Computed values

| Compound | Space group | Case | Theory | mid-gap defect formation energy in the most favourable chemical-potential limit [eV] |
|---|---|---|---|---|
| CuInMg2S4 | No. 121 | Fe-on-In substitution | the study of a defect (r²SCAN, against HSE06's band edges) | 0.48 |
| Ag3Ge3P6Sn2 | No. 217 | H in an interstitial position | the study of a defect (r²SCAN, against HSE06's band edges) | 1.64 |
| Cs2O2Pb | No. 2 | Tl-on-Pb substitution | the study of a defect (r²SCAN+rVV10, against HSE06's band edges, with one trapped carrier's self-interaction removed) | 0.28 |
| ordered MgTe0.8Se0.2 | No. 156 | Cu-on-Mg substitution | the study of a defect (r²SCAN+rVV10, against HSE06's band edges) | 0.39 |